Formula; Symmetry; System; Functional; Remark; Result
single Bi atom adsorbed at the B step edge (triangular microfacet) of Ti(0001); -; -; transition-state theory on PBEsol; "the same calculation in r2SCAN+rVV10 missed its lab check on barriers; only a scale, as the barrier is under 3 kT"; "per-path rate constant for hopping along the foot of the step at 100 °C 9.3e+10 s⁻¹; per-path rate constant for hopping along the foot of the step at 250 °C 2e+11 s⁻¹; per-path rate constant for hopping along the foot of the step at 400 °C 3.2e+11 s⁻¹"
amorphous SiO2 surface model (OH coverage = 4.1 nm⁻²); -; "band of the torsion of CH3 bonded to N (mixed with the antisymmetric Hf-N stretch of N bonded to two C and Hf; rock of CH3 bonded to N; one mode per cell) at the reacting site before the step O-H* + O-Hf(C5H5)(NMe2)2* → (O)2Hf(C5H5)(NMe2)* + HNMe2 (earlier: HfCp(NMe2)3 binds at O-H and loses NMe2 as HNMe2), 1.5 nm² cell"; GGA-PBEsol; "not checked against measurements; one small patch, and a learned potential made the glass; rough, from few k-points"; integrated IR absorption intensity per cell, summed over both in-plane polarisations 1.8 km/mol
interstitial H in amorphous In-Nb oxide (In:Nb = 5:1); -; charge 0, with H bonded to In at 2.03 Å, In at 2.21 Å, and 1.87 Å from the nearest O; r²SCAN; a learned potential made the glass; net charge on H by Bader partitioning -0.14 e
gas-phase oxidative addition Cu(hfac) + H2O → CuH(hfac)(OH); -; hfac: hexafluoroacetylacetonate; PBE0-D3(BJ)//ωB97X-D3(BJ); "the same calculation in ωB97M-V missed its lab check on transition metals' reaction enthalpies; a species has a lower, rearranged form"; ΔHr(T = 298 K) 108.4 kJ/mol
dipolar dissociation (DD) channel e⁻ + GeCl3(OSiH3) → Cl⁻ + [GeCl2(OSiH3)]⁺ + e⁻ (gas phase); -; -; CCSD(T)//ωB97X-D3(BJ); not checked against measurements; thermodynamic threshold (T = 0 K) 8.45 eV
wurtzite AlN; P63mc; Ge on Al's site next to Ti on Al's site, in its lowest form at each charge; DD-r2SCAN; not checked against measurements; "V_rel (q = +1, EF = VBM) 5.2 Å^3; relaxation volume at charge +1, Fermi level at the bottom of the conduction band 12.3 Å^3; biaxial strain coefficient of the formation energy ((001) plane, tensile strain positive) in charge state +1, Fermi energy at the valence-band maximum -45 meV/%; dE_f/dε for uniaxial stress ∥ [100] (ε > 0 in tension, q = +1, EF = E_VBM, min. over orientations) -29 meV/%; max. dE_f/dε over orientations (uniaxial stress ∥ [100], tensile ε > 0, q = +1, EF = E_VBM) -10 meV/%"
bare Ge(100) p(2×2) surface with tilted dimers; -; C atom (bonded to O and 2 Co) of intact adsorbed dicobalt hexacarbonyl tert-butylacetylene, coverage 0.78 per nm²; r2SCAN ΔSCF on r2SCAN+rVV10 geometries; "its lab check passed, but had no case like this; partly dissociated, with a bond stretched by over 18%; less sure, as electrons probably drifted into a level that the hole pulls down"; EB(C 1s) (adsorbate-free surface E_vac = 0, calibrated to one experimental line) 291.37 eV
added chlorine atom in amorphous Ta50N32O18; -; mean over cells, without zero-point energy; PBEsol on rescaled r2SCAN geometries; "not checked against measurements; a cell of the glass isn't fully settled; the settled glass's own saddles weren't calculated, which makes the barrier unsure; an unconverged hop may be higher; leaves out a cell with no converged saddle; for H in metallic glasses such barriers are mostly above the measured ones; a learned potential made the glass"; energy barrier to permeation per permeating atom measured from gas-phase Cl2 2.92 eV
bixbyite diindium trioxide; Ia-3; substitutional selenium on the oxygen site, net spin 0 μB at charge +6 and 1 μB at charge +5; HSE; "it has rearranged away from the named sites; one charge is never the lowest (negative U); an unsure charge correction"; "transition level ε(6+/5+) measured from the VBM 1.05 eV; transition level ε(6+/5+) measured down from the CBM 1.56 eV"
uncovered (100) face of copper; -; Cl atom (bonded to 4 Cu of the surface) of reacted SiCl4 (split into Cl3Si (on Cu) and Cl (on Cu)), coverage 0.99 per nm²; r2SCAN on r2SCAN+rVV10 geometries; other products may be lower; "ground-state Bader charge of Cl -0.56 e; atoms-in-molecules (AIM) charge on Cl with the core vacancy present and its charge counted -0.04 e; change in adsorbate Bader electron population from the ground state to the core-hole state (overestimates electron transfer) 0.55"
NaTaO3 perovskite; -; (110) film at 0% biaxial strain, space group P-1, pseudocubic axes a ≤ b; PBEsol on r2SCAN+rVV10 geometries; not checked against measurements; "mean Born dynamical charge of sodium in the a direction 1.07 e; average Z*bb(Na) 1.09 e; ⟨Z*cc⟩ of Na 1.07 e; mean Born dynamical charge of tantalum in the a direction 8.30 e; average Z*bb(Ta) 8.32 e; ⟨Z*cc⟩ of Ta 8.30 e"
cubic wolfram (W); Im-3m; sulfur atoms randomly occupying tungsten lattice sites, 6.0 per 100 lattice sites, atoms at rest, averaged over directions; LDA + Kubo-Greenwood on PBEsol geometries; "spin-orbit coupling, which is left out, would probably raise it; not fully relaxed"; "residual resistivity ρ0 64.8 μΩ·cm; ratio of residual resistivity ρ0 to defect content 11 μΩ cm per % of sites"
gaseous Co(CO)(NO)(PMe3); -; name: carbonyl(nitrosyl)(trimethylphosphine)cobalt; G0W0@ωB97X-D3(BJ)//ωB97X-D3(BJ); "not checked against measurements; spin-contaminated"; "IE of occupied level 19, numbered from the top with degenerate levels merged 14.7 eV; IE of occupied level 20, numbered from the top with degenerate levels merged 14.7 eV; IE of occupied level 21, numbered from the top with degenerate levels merged 15.2 eV; IE of occupied level 22, numbered from the top with degenerate levels merged 15.3 eV; IE of occupied level 23, numbered from the top with degenerate levels merged 15.4 eV; IE of occupied level 24, numbered from the top with degenerate levels merged 15.4 eV"
3C-carborundum; -; carbon antisite on the silicon site complexed with a vacancy on the silicon sublattice, 3C polytype, charge -1, spin 3/2, about Cs symmetry, nucleus: C with 1 C at 1.67 Å and 3 Si at 1.91 to 1.93 Å, 2.55 Å from the atom with the most spin; DD-PBE0 on HSE06 geometries; -; "carbon-13 contact hyperfine coupling 15.6 MHz; anisotropic ¹³C HFC A_aniso (A∥ = A_iso + 2A_aniso) 1.63 MHz; local spin population from Voronoi analysis 0.046 electrons"
gaseous MnCp(CO)(SMe2); -; name: carbonyl(cyclopentadienyl)(dimethyl sulfide)manganese; B2GP-PLYP-D3(BJ)//ωB97X-D3(BJ); "not checked against measurements; a ground state's spin is unsure; spin-contaminated"; vertical detachment energy of the anion (weakly bound fragments) 1.00 eV
amorphous In-Ga-Zn oxide (In:Ga:Zn = 2:1:3); -; "H atom (of a hydroxyl; nearest O at 0.971 and 2.03 Å; its O has Zn at 2.01 Å (which has 5 O), Zn at 2.01 Å (4 O), Zn at 2.02 Å (4 O)) at interstitial H (charge +1; as a hydroxyl; nearest metals Zn at 2.2 Å, Zn at 2.4 Å, Zn at 2.4 Å, Zn at 2.5 Å and Zn at 3.2 Å)"; r²SCAN; "such values missed their lab check, which had only other elements; a learned potential made the glass; includes a lasting rearrangement of the glass"; "²H QCC (C_Q) 0.280 MHz; η (EFG) 0.02"
amorphous indium-zinc oxide (1:5 In:Zn); -; "O atom (bonded to 4 Zn; 1.69 Å from the defect) at an O vacancy (charge +2; the missing O was bonded to 1 In and 3 Zn; nearest metals Zn at 1.7 Å, Zn at 1.9 Å, Zn at 2.5 Å, In at 2.7 Å and Zn at 3.3 Å)"; HSE06 on r2SCAN geometries; "such values missed their lab check; a learned potential made the glass; includes a lasting rearrangement of the glass"; ¹⁷O QCC (C_Q) -3.12 MHz
diffusion of the interstitial N along the coincidence interface of tetragonal MoSi2(110) with N-terminated wurtzite AlN(000-1); -; matched at 4:9 surface cells, rotated by 0.1°, AlN strained by -2.8% and -3.1%; GGA-PBEsol; "the same calculation in r2SCAN missed its lab check; an idealized interface"; "energy barrier to migration along [-111] 1.24 eV; in-plane diffusion barrier normal to [-111] 1.24 eV; excess migration barrier over bulk for the easiest direction 0.30 eV; migration barrier in the easiest direction minus the bulk's, plus the segregation energy -3.20 eV"
bare NiSi(010), in the setting Pnma, whose b is the shortest axis; -; "C atom (in C3H10NSi; bonded to 3 H and Si; one of 3 alike) of reacted SiMe3(NHSiMe3) (split into C3H9Si (on Si) and C3H10NSi (on Si)), coverage 0.44 per nm²"; r2SCAN ΔSCF on r2SCAN+rVV10 geometries; "not checked against measurements; the thin slab distorts; the surface is metastable, as it has a lower form; other products may be lower; a charge-transfer final state, so the main line may lie higher"; "core-level C 1s binding-energy shift (relative to C bonded to 3 H and Si in gaseous SiMe3(NHSiMe3), after adding the adsorbate-free surface's work function) -0.56 eV; final-state (screening) part of the C 1s shift (relative to C bonded to 3 H and Si in gaseous SiMe3(NHSiMe3), after adding the adsorbate-free surface's work function) -1.29 eV"
amorphous gallium-zinc oxide (1:5 Ga:Zn); -; "Zn atom (bonded to 4 O; 2.85 Å from the defect) at an O vacancy holding two H (charge 0; as two H on metals; the missing O was bonded to 4 Zn; nearest metals Zn at 2.0 Å, Zn at 2.1 Å, Zn at 2.4 Å, Zn at 2.8 Å and Zn at 2.9 Å)"; r²SCAN; "such values missed their lab check; a learned potential made the glass; includes a lasting rearrangement of the glass"; "⁶⁷Zn quadrupolar coupling constant C_Q -21.1 MHz; η (EFG) 0.42"
cleavage of the Ge–Ge bond in the Ge cluster model Ge(GeH3)3-GeH3 by aqueous NH2O⁻; -; 3 further explicit waters, etchant at 1 mol/L, direct path with no adduct; LC-ωPBE-D3(BJ)/SMD//B3LYP-D4; this method missed its lab check; "Gibbs free energy of association of the separated reactants into the reactant complex at 25 °C 24.9 kJ/mol; intermediate free energy referenced to the free reactants (bond broken, entering group bonded to the centre, 25 °C) 103.9 kJ/mol; G(TS2) − G(separated reactants) for H transfer at 25 °C 142.2 kJ/mol; relative Gibbs energy of the post-reaction complex (25 °C, separated reactants as zero) 63.6 kJ/mol"
regular Si–O bond near the interface between amorphous SiO2 and amorphous Al2O3 on top of it; -; 0.4 Å into the amorphous Al2O3 from interface 1, total charge 0, reaction: Si-O + HF → Si-F + H-O; HISS; "one path at one site in one model; an end point may not be fully relaxed; not checked against measurements"; "apparent reaction barrier measured from the isolated neutral site and gaseous HF 1.74 eV; final-state energy on the reaction path, measured from the unreacted neutral site and isolated HF 0.90 eV"
substitutional Mn on Ti sites at the (113) twin boundary in C54 TiSi2; -; 1.4 solute atoms per nm², with a the shortest axis and c the longest; PBEsol + Landauer transport; "the same calculation in r2SCAN missed its lab check on pure metals' clean boundaries; what a magnetic solute adds depends strongly on the functional; the functionals differ on the solute's moment; may not be converged; its magnetic state is unsure"; "specific resistance for spin-up electrons 3.80 fΩ m²; spin-resolved specific resistance (spin down) 3.80 fΩ m²"
amorphous In-Zn oxide (In:Zn = 2:1); -; "O atom (bonded to 4 In; 2.93 Å from the defect) at an O vacancy (charge 0; the missing O was bonded to 3 In and 1 Zn; nearest metals In at 1.7 Å, In at 2.2 Å, Zn at 2.3 Å, In at 2.7 Å and Zn at 3.4 Å)"; r²SCAN; "such values missed their lab check; a learned potential made the glass; it may ionize in a larger cell"; "¹⁷O QCC (C_Q) 3.18 MHz; η (EFG) 0.45"
corundum (aluminum(III) oxide); -; substitutional molybdenum on the aluminum site, net spin 0 μB at charge +3 and 1 μB at charge +2; DD-r2SCAN; -; "ΔQ (+3/+2) 1.28 amu^½ Å; peak atomic displacement for the +3/+2 charge-state pair 0.13 Å"
amorphous Ga-Zn oxide (Ga:Zn = 1:1); -; O atom (neighbours Zn at 1.90 Å (which has 5 O), Zn at 1.94 Å (4 O), Zn at 1.95 Å (4 O)), defect-free, quenched sample 5, 1 eV broadening, energy scale calibrated to ZnO's measured peak; r2SCAN with half a core hole; "such values missed their lab check; a learned potential made the glass"; "oxygen K-edge XAS onset (0.25 Mb cross-section threshold) 531.51 eV; O K-edge XAS centroid (528–548 eV) 538.59 eV; O K-edge NEXAFS peak position (1st of 3) 535.0 eV; absorption peak position E_peak at the O K edge (peak 2 of 3) 540.0 eV; photon energy at the 3rd of 3 O K-edge absorption maxima 546.4 eV"
H interstitial in 4:1:1 (In:Sn:Zn) amorphous In-Sn-Zn oxide; -; mean over O sites bonded to 2 In + 2 Zn; r²SCAN; "a learned potential made the glass; not checked against measurements"; energy offset from the mean O site, q = +1 -0.25 eV
monoclinic indium gallium zinc oxide (InGaZnO4); P2/m; substitutional manganese on the gallium site, Ga and Zn ordered in rows, charge -1, spin 5/2, about Cs symmetry, nucleus: Ga with 5 O at 1.84 to 2.22 Å, 3.33 Å from the atom with the most spin, mean of 2 alike; DD-PBE0 on HSE06 geometries; the sign means little, as η is near 1; ⁶⁹Ga quadrupolar coupling constant CQ 17.5 MHz
oxidation of the Ga–P bond in the GaP cluster model Ga(OH)2(H2O)-PH2 by H2O2 in aqueous solution; -; 3 further explicit waters, etchant at 1 mol/L, multistep oxidation; PBE0-D3(BJ)/SMD//B3LYP-D4; "this method missed its lab check; the metal has fewer neighbors than in many solids, so may react far more easily than its film; the metal may hold too few waters; ωB97M-V's barriers on metals are below measured ones"; log10 of the Eyring rate constant per bond (s⁻¹) at 25 °C and 1 M etchant -4.2
cubic Sc2O3; Ia-3; Ru on Sc's site, on the 8a site with 6 O neighbours at a mean 2.12 Å; DD-RSH-CAM; -; free-to-bound emission linewidth at 300 K (electron capture in charge state +1) 0.74 eV
amorphous La2Si2O7; -; reaction La-O + HCl → La-Cl + H-O of one molecule with one La-O bond, at one 2.64 Å bond picked as typical, with the attacked La bonded to 8 O, and the leaving O to 1 Si and 3 La at angles of 94°, 98° and 113° to the bond; PBE0-D3(BJ) on r2SCAN+rVV10 geometries; a learned potential made the glass; theoretical electronic gap of the cell at k = 0 before the gas molecule enters 6.96 eV
O vacancy with added 2 F near the interface of amorphous Al2O3 on SnO(001); -; 2.7 Å into the SnO from interface 1; r2SCAN+rVV10; "one site in one model; includes a wider rearrangement of the stack; a lower state of another sort isn't counted; its depth differs with its charge; not checked against measurements"; "binding energy (positive if bound) relative to 2 separate atoms of interstitial F 5.5 Å into the SnO (Fermi level at the VBM of SnO) 2.26 eV; binding energy (positive if bound) relative to 2 separate atoms of interstitial F 5.5 Å into the SnO (Fermi level at mid-gap of SnO) 2.26 eV; binding energy (positive if bound) relative to 2 separate atoms of interstitial F 5.5 Å into the SnO (Fermi level at the CBM of SnO) 2.26 eV"